Simulation summary

Q: What does hybrid DFT (HSE06) give for hydrogen interstitial defect in a-In-Si-O, In/Si = 5/1 (mean over sites) (remark: a learned potential made the glass; not checked against measurements; leaves out levels buried in the valence band, so may be too shallow; some of its traps are shallow in r2SCAN, and may ionise in a larger cell)?
A: The filled KS level relative to the conduction band edge, charge state -1, as a hydroxyl next to two trapped electrons is -0.68 eV.

Q: What does RPBE on r2SCAN geometries give for Co on Al's site in OsAl (space group Pm-3m)?
A: The local magnetic moment on Co is 0.93 Bohr magnetons.

Task: estimate the r2SCAN+rVV10//rev-vdW-DF2 result for atomic Si adsorbed on Ni-terminated δ-Ni2Si(100) (axes b < a < c) precovered with 13.4 Si per nm² (1.05 nm² cell) (remark: the same calculation in rev-vdW-DF2 missed its lab check on clean surfaces; the surface itself rearranges).
Answer: change in adsorbate binding energy from the clean surface (positive = weakened, negative = strengthened) 0.41 eV

Task: estimate the rev-vdW-DF2 result for HCOOH adsorbed on Ir(211) precovered with 1.8 CH2CHCH2 per nm² (1.09 nm² cell).
Answer: net charge of the adsorbed species by Bader analysis -0.44 e, ΔWF on adsorption 0.34 eV and maximum harmonic vibrational wavenumber of the adsorbate 3457 1/cm

Q: What does rev-vdW-DF2 give for the reaction Rh(cod)(Cp)* → Rh(Cp)* + cod* on Rh(111) precovered with 7.6 O per nm² (1.57 nm² cell, cod: 1,5-cyclooctadiene) (remark: this method missed its lab check on clean surfaces' barriers; the layer rearranges into a higher form than its reference, and a lower one may exist; the layer has a lower arrangement that the search missed; the saddle has no imaginary mode on a rigid slab; the search may have missed a lower arrangement of the layer; DFT didn't follow the whole path)?
A: The activation energy from the adsorbed reactant is 1.94 eV.

Q: What does DFT (r2SCAN) give for vanadium interstitial migration in titanium disilicide (space group Cmcm) (axes a < c < b)?
A: The μ(V) at the transition state is 0 Bohr magnetons, the relaxation volume ΔV_rel at the transition state is 23.1 Å^3, the minimum V-Si distance at the transition state is 2.28 angstrom and the minimum V-Ti distance at the transition state is 2.55 angstrom.

Task: estimate the DFT (r2SCAN) result for the metal with the most spin at an O vacancy holding one H (charge 0; with one electron trapped on metals) in amorphous InGaZnO_x (In/Ga/Zn molar ratio 1/3/2) (remark: not checked against measurements; a learned potential made the glass; this method's Ga and In couplings were 30 to 70% too small in two measured radicals; the isotropic part lacks core polarization; such forms are almost never the stable ones; some sites may ionize in a larger cell; some sites have a separate and much higher structure than the next lower charge's).
Answer: mean signed A_iso of ⁶⁹Ga over 17 sites where that is Ga 2155 MHz, lowest isotropic hyperfine constant a_iso for ⁶⁹Ga of 17 sites where that is Ga 604 MHz, highest isotropic hyperfine coupling of gallium-69 over 17 sites where that is Ga 3920 MHz and spread (1σ) of the ⁶⁹Ga Fermi contact coupling constant over 17 sites where that is Ga 932 MHz

Q: What does hybrid DFT (HSE06) give for Ba on Hf's site next to C on O's site in monoclinic HfO2 (space group P21/c) (charge +1, spin 1/2, on the O site with 3 Hf at a mean 2.08 Å, about C1 symmetry, nucleus: Hf with 6 O at 2.07 to 2.22 Å and 1 C at 2.37 Å, 2.37 Å from the atom with the most spin) (remark: this charge is never the stable one)?
A: The Voronoi atomic spin population ρ is 0.014 electrons and the d-projected spin magnetization within the atom's PAW sphere is 0.015 electrons.

Task: estimate the r2SCAN molecular dynamics result for the recoil ejection of Mo from the surface of pristine Mo(110) after an uptake of 21.5 H atoms nm⁻² (kick along the outward normal to the Mo atom, which has 10 Mo-Mo and 4 Mo-H bonds to the surface and lies 1.17 Å below the highest atom, 0.84 nm² cell at 0 K) (remark: this method missed its lab check on differences between elements' cohesive energies; it probably has to squeeze past another atom).
Answer: E_th for recoil ejection 9.87 eV and ratio of the recoil energy threshold to the removal energy with atoms held fixed 1.06

Q: What does DD-r2SCAN give for a Co-on-Al substitution in alpha-alumina (space group R-3c) (net spin 2 μB at charge 0 and 3 μB at charge -1, in a metastable form at charge 0) (remark: a lower electronic state was found; such values missed their lab check)?
A: The vertical emission energy for radiative capture of an electron by the defect in charge state 0 is 5.54 eV, the E_abs for electron photoemission to the conduction band from q = -1 (vertical) is 8.38 eV, the vertical emission energy for radiative capture of a hole by the defect in charge state -1 is 1.77 eV and the vertical photoionization energy for hole emission from charge state 0 is 4.60 eV.

Task: estimate the DFT (r2SCAN) result for an extra Hf atom in amorphous TiB2 (relaxed from the largest voids, mean over sites) (remark: a learned potential made the glass).
Answer: Bader charge of Hf at the saddle point of the lowest-barrier hop 1.42 e, volume enclosed by the zero-flux surfaces around Hf at the lowest-barrier hop's saddle point 13.6 Å^3, local magnetic moment of Hf at the transition state of the lowest-barrier jump 0 Bohr magnetons and NN distance of Hf (saddle point, lowest-barrier hop) 2.24 angstrom

Task: estimate the optB88-vdW//rev-vdW-DF2 result for CH3CH(CH3)OH(a) → CH3CH(CH3)O(a) + H(a) on Ru(0001) precovered with 1.3 2,3-dimethylbutadiene/nm² (1.59 nm² cell, dmbd: 2,3-dimethylbutadiene) (remark: the same calculation in rev-vdW-DF2 missed its lab check on clean surfaces' barriers; the clean surface's cell may differ in width).
Answer: change in transition-state energy from the clean surface, with both energies relative to the gas -0.15 eV

Task: estimate the ωB97M-V//r2SCAN+rVV10 result for the reaction Sn* + 4 F* + 2 NH3(g) → Sn vacancy + SnF4(NH3)2(g) at a top Sn atom (originally bonded to 6 F) on SnF4 surface with (001) orientation (1.65 nm² cell) (remark: not checked against measurements).
Answer: overall reaction energy, normalized per atom removed 1.89 eV

Q: What does hybrid DFT (HSE06) give for Hf on Ge's site next to Hf on Ge's site in α-quartz GeO2 (space group P3121) (charge +1, spin 1/2, about C1 symmetry, nucleus: O with 1 Ge at 1.73 Å and 1 Hf at 1.92 Å, 2.68 Å from the atom with the most spin) (remark: a lower, rearranged state exists)?
A: The smallest-magnitude principal value of the ¹⁷O hyperfine tensor is 2.92 MHz, the ¹⁷O principal hyperfine coupling constant (middle by magnitude) is 3.24 MHz, the ¹⁷O HFC principal value A_ii (greatest in magnitude) is -16.7 MHz and the core-polarisation term of the isotropic ¹⁷O HFCC is 5.41 MHz.

Task: estimate the DD-PBE0 on HSE06 geometries result for a defect pair of an Al-on-Zr substitution and a F-on-O substitution in monoclinic zirconia (charge +1, spin 1/2, on the O site with 3 Zr at a mean 2.09 Å, about C1 symmetry, nucleus: Zr with 7 O at 2.03 to 2.32 Å, 2.13 Å from the atom with the most spin) (remark: a lower, rearranged state exists; the isotropic part lacks core polarization).
Answer: anisotropic component (A∥ − A_iso)/2 of the ⁹¹Zr hyperfine tensor 0.55 MHz

Q: What does HSE06 ΔSCF on r2SCAN+rVV10 geometries give for a C atom (in C2H6In; bonded to 3 H and In; one of 2 alike) of the adsorbed product of the step O-H* + InMe3 → O-InMe2* + CH4 on Si0.5Ge0.5(100) with OH and H coadsorbed at the Si and Ge sites, respectively, of every dimer, on alternate sides of the row (coverage 0.82 per nm²) (remark: its lab check passed, but had no case like this; one random arrangement of the alloy; the product may have lower forms)?
A: The C 1s core-level binding energy (CLBE, from the surface's pre-adsorption vacuum level, aligned to one measured peak) is 288.58 eV.

Task: estimate the DFT (r2SCAN) result for an O atom (bonded to 1 In and 2 Ga; 3.21 Å from the defect) at interstitial H (charge -1; as a hydroxyl; nearest metals Ga at 2.4 Å, In at 2.5 Å, In at 2.6 Å, Ga at 2.6 Å and Ga at 2.8 Å) in amorphous In-Ga oxide (In:Ga = 1:1) (remark: not checked against measurements; a learned potential made the glass; it may ionize in a larger cell; metals trap two of the electrons, and in HSE06 such forms are almost never as stable as charge +1; includes a lasting rearrangement of the glass; without the cell's charged background, about 0.2 eV higher per unit of positive charge; with the core hole its sign may differ).
Answer: O 1s XPS binding energy shift (initial-state approximation) referenced to the mean of all O sites in the defect-free film -0.02 eV and initial-state oxygen 1s core-electron binding energy minus that of the same atom without the defect -0.03 eV

Q: What does r2SCAN with HSE06 band edges give for Ru on Ga's site in luzonite Ga3AlAs4 (space group P-43m) (an ordered alloy, in the growth that favours it most, with chemical potentials relative to the elements of -0.6 eV for Ru and -0.53 eV for Ga) (remark: not checked against measurements)?
A: The defect formation energy at the valence band maximum (q = +2) is 2.26 eV, the defect formation energy at the valence band maximum (q = +1) is 1.67 eV, the defect formation energy at the valence band maximum (q = 0) is 2.46 eV, the defect formation energy at the valence band maximum (q = -1) is 3.67 eV, the defect formation energy at the valence band maximum (q = -2) is 5.27 eV and the formation energy for E_F in the middle of the band gap is 2.46 eV.

Q: What does binary-encounter-Bethe (BEB) theory on G0W0 levels//ωB97X-D3(BJ) give for gaseous YHEt2 (name: diethylhydridoyttrium) (remark: not checked against measurements)?
A: The ionization rate constant K_iz for Maxwellian electrons at T_e = 2 eV is 1.1e-15 m³/s, the ionization rate constant K_iz for Maxwellian electrons at T_e = 3 eV is 6.9e-15 m³/s, the ionization rate constant K_iz for Maxwellian electrons at T_e = 5 eV is 3.5e-14 m³/s and the ionization rate constant K_iz for Maxwellian electrons at T_e = 10 eV is 1.5e-13 m³/s.

Q: What does r2SCAN on r2SCAN+rVV10 geometries give for the reaction Hf-O + H2 → Hf-H + H-O of one molecule with one Hf-O bond in amorphous Hf2Si2O5N2 (at one 2.21 Å bond picked for a low transition state, with the attacked Hf bonded to 6 O, and the leaving O to 3 Hf at angles of 99° and 137° to the bond) (remark: barely checked against measurements; a learned potential made the glass; other bonds change too; probably about 0.2 eV too low, to judge by coupled cluster on molecules; the search is unsure in glasses with a metal; the attacked bond doesn't fully break; a higher saddle may lie on the way)?
A: The transition-state energy relative to the gas-phase molecule and pristine glass is 0.82 eV and the ΔE‡ relative to the molecule's lowest minimum beside the bond is 0.93 eV.

Task: estimate the hybrid DFT (HSE06) result for a defect pair of a La-on-Zr substitution and H in an interstitial position in zirconium silicate (space group I4_1/amd) (charge +1, spin 1/2, about C1 symmetry, nucleus: La with 8 O at 2.29 to 2.58 Å, part of the defect, 2.58 Å from the atom with the most spin) (remark: this charge is never the stable one; the isotropic part lacks core polarization).
Answer: ¹³⁹La A-tensor principal component (smallest in magnitude) -27.2 MHz, intermediate-magnitude principal value of the HFC tensor A(¹³⁹La) -28.9 MHz and eigenvalue of the ¹³⁹La hyperfine interaction tensor with the largest absolute value 33.4 MHz

Q: What does DFT (r2SCAN) give for an In atom (bonded to 4 O; 3.55 Å from the defect) at an O vacancy holding two H (charge 0; as two H on metals; the missing O was bonded to 3 In and 1 Ga; nearest metals Ga at 2.1 Å, In at 2.2 Å, In at 2.2 Å, In at 2.3 Å and In at 3.6 Å) in amorphous In-Ga mixed oxide with a molar In-to-Ga ratio of 3:1 (remark: such values missed their lab check, which had only other elements; a learned potential made the glass)?
A: The ¹¹⁵In nuclear quadrupole coupling constant (C_Q) is 214 MHz and the EFG asymmetry parameter η is 0.22.

Task: estimate the HSE06 on r2SCAN geometries result for an O atom (bonded to 2 Ga and 1 Zn; 3.25 Å from the defect) at interstitial H (charge -1; as a hydroxyl; nearest metals Ga at 2.3 Å, Ga at 2.3 Å, Zn at 3.0 Å, Ga at 3.0 Å and Ga at 3.1 Å) in amorphous Ga-Zn oxide (Ga:Zn = 5:1) (remark: such values missed their lab check; a learned potential made the glass; the structure isn't a minimum in HSE06; metals trap two of the electrons).
Answer: oxygen-17 quadrupolar coupling C_Q 5.80 MHz

Task: estimate the RPBE on r2SCAN geometries result for a recoiling P atom in GaP (space group F-43m) (bonded to 4 Ga, 144-atom cell at 0 K, kicked along [-0.2 -1 -0.57], 29° from pointing at a bonded neighbour, on a line that passes 1.1 Å from the Ga atom 2.1 Å ahead, one trajectory after a recoil of 20.6 eV) (remark: not checked against measurements).
Answer: stored defect energy after relaxation 3.89 eV

Task: estimate the hybrid DFT (HSE06) result for a Si vacancy with added H near the interface of SiO2 on the polar faces of 4H-SiC (0.7 Å into the 4H-SiC from interface 1, the Si face, (0001), of 4H-SiC against SiO2) (remark: one site in one model; this method missed its lab check).
Answer: isotropic C-13 HFC of the atom with the most spin, q = 0 94.3 MHz

Task: estimate the HSE06 on r2SCAN+rVV10 geometries result for the 6-cation-layer CeO2(100) slab (fluorite, Fm-3m) in vacuum (at -2% biaxial strain, bare) (remark: this method missed its lab check; the k-mesh can miss a band edge).
Answer: ionization energy from the bulk VBM averaged over both surfaces 8.38 eV

Q: What does harmonic transition-state theory on r2SCAN+rVV10//rev-vdW-DF2 give for Cl loss from SiCl4* to give SiCl3* and Cl* on the Si-terminated (112) facet of tetragonal-phase MoSi2 already carrying 6.5 Br adatoms per nm² (1.24 nm² cell) (remark: the same calculation in rev-vdW-DF2 missed its lab check on clean surfaces' barriers; the layer has a lower arrangement that the search missed; the surface itself rearranges; the layer rearranges into a higher form than its reference, and a lower one may exist; may be too fast, as any rise to the separated fragments isn't counted)?
A: The log10 of the unblocked reaction probability per gas-surface encounter at 300 °C (no blocking by the layer) is -18.9.

Q: What does PBEsol on r2SCAN geometries give for an excess Ge atom in non-crystalline ZrO2 (charge +3, Fermi level at mid-gap, mean over cells' lowest sites) (remark: not checked against measurements; a learned potential made the glass; charge or spin leaves the guest in some cells)?
A: The solution energy with respect to elemental bulk Ge is 0.57 eV and the solution energy (atomic Ge reference) is -3.58 eV.

Task: estimate the r2SCAN molecular dynamics result for the recoil ejection of Cl from the surface of a-Si3N4 with NH2 and NH (reconstructed) + 3.4 HCl nm⁻² (kick along the outward normal to the Cl atom, which has no covalent bonds to the surface and lies 1.36 Å below the highest atom, 1.16 nm² cell at 0 K, one trajectory after a recoil of 5.67 eV) (remark: a learned potential made the glass).
Answer: upward displacement of the Cl atom at 10.3 fs 0.57 angstrom, upward displacement of the Cl atom at 19.3 fs 1.05 angstrom, upward displacement of the Cl atom at 28.3 fs 1.52 angstrom, upward displacement of the Cl atom at 38.8 fs 2.05 angstrom, upward displacement of the Cl atom at 49.3 fs 2.55 angstrom and upward displacement of the Cl atom at 59.8 fs 3.04 angstrom

Task: estimate the hybrid DFT (HSE06) result for Al in an interstitial position in cubic boron nitride (in the lowest form on its migration path) (remark: not checked against measurements).
Answer: lowest principal value of the defect elastic dipole, q = +3, Fermi energy at the valence-band maximum (expansion positive) 36.7 eV, middle principal elastic dipole moment at charge +3, Fermi level at VBM (sign convention: positive expands the crystal) 41.8 eV and most positive principal value of the elastic dipole tensor for charge state +3, Fermi level pinned at the VBM (positive for an expansive defect) 41.8 eV

Q: What does LAK on r2SCAN geometries give for the metal with the most spin at an O vacancy holding one H (charge 0; with one electron trapped on metals) in amorphous Ga-Zn oxide (Ga:Zn = 1:2) (remark: not checked against measurements; a learned potential made the glass; the isotropic part lacks core polarization; such forms are almost never the stable ones; most sites may ionize in a larger cell)?
A: The mean signed A_iso of ⁶⁹Ga over 16 sites where that is Ga is 2315 MHz, the lowest isotropic hyperfine constant a_iso for ⁶⁹Ga of 16 sites where that is Ga is 1093 MHz, the highest isotropic hyperfine coupling of gallium-69 over 16 sites where that is Ga is 3380 MHz and the spread (1σ) of the ⁶⁹Ga Fermi contact coupling constant over 16 sites where that is Ga is 695 MHz.

Task: estimate the hybrid DFT (HSE06) result for Mn on Hf's site in HfZrO4 (space group Pc) (polar orthorhombic phase, Hf and Zr in alternate (001) planes, charge -2, spin 5/2, about C1 symmetry, nucleus: Zr with 7 O at 2.06 to 2.26 Å, 3.43 Å from the atom with the most spin) (remark: hardly checked against measurements for such a metal; the isotropic part is numerically unsure by about 3 MHz; the isotropic part lacks core polarization).
Answer: zirconium-91 principal hyperfine coupling (smallest in magnitude) -0.09 MHz, intermediate-magnitude principal value of the ⁹¹Zr hyperfine tensor -0.12 MHz and largest-magnitude principal value of the ⁹¹Zr hyperfine tensor -0.62 MHz